Calculated properties

## beta-Si3N4 (P63/m), interstitial N, charge +1, C1 symmetry
RPBE at r2SCAN's lattice results
remark: the structure may be metastable in r2SCAN
N–N bond length at the defect: 1.269 Å